Simulation summary

We ran r²SCAN+rVV10 on a tetragonal MoO2(100)/CaGa4O7(100) stack and found that its shortest interatomic distance across the interface is 1.83 Å and its interface dipole barrier is 1.57 eV.

When a Zr5Te4(100)/cubic GaN(110) stack is calculated with r²SCAN+rVV10, the shortest interatomic distance across the interface is 2.26 Å and the interface dipole barrier is -0.57 eV.

When a Tc(0001)/ZnWO4(010) stack is calculated with r²SCAN+rVV10, the shortest interatomic distance across the interface is 2.12 Å and the interface dipole barrier is 0.45 eV.

When a ThN(100)/SiSe2(010) stack is calculated with r²SCAN+rVV10, the shortest interatomic distance across the interface is 2.95 Å and the interface dipole barrier is -1.55 eV.

When a PtSe2(0001)/Cu2CdGeTe4(001) stack is calculated with r²SCAN+rVV10, the shortest interatomic distance across the interface is 2.41 Å and the interface dipole barrier is 0.22 eV.

When Fm-3m Rh(100) on Cmc21 Sr2Nb2O7(010) is calculated with r²SCAN+rVV10, the shortest interatomic distance across the interface is 2.13 Å and the interface dipole barrier is 1.41 eV.

When Imm2 Cu2GeTe3(101) on R-3m Ge4As2Te7(0001) is calculated with r²SCAN+rVV10, the shortest interatomic distance across the interface is 2.75 Å and the interface dipole barrier is 0.01 eV.

We ran r²SCAN+rVV10 on P4/mmm TiAl(110) on I-42d AgInTe2(001) and found that its shortest interatomic distance across the interface is 2.73 Å and its interface dipole barrier is -1.29 eV.

When a Nb2AlC(0001)/cubic C(111) stack is calculated with r²SCAN+rVV10, the shortest interatomic distance across the interface is 2.19 Å.

When a NdB6(111)/TlInSe2(110) stack is calculated with r²SCAN+rVV10, the shortest interatomic distance across the interface is 2.75 Å and the interface dipole barrier is 0.26 eV.

We ran r²SCAN+rVV10 on a Cu6Sn5(100)/SiO2(100) [I-42d] stack and found that its shortest interatomic distance across the interface is 2.00 Å.

We ran r²SCAN+rVV10 on a Ti(0001)/rhombohedral InSe(0001) stack and found that its shortest interatomic distance across the interface is 2.45 Å and its interface dipole barrier is -0.72 eV.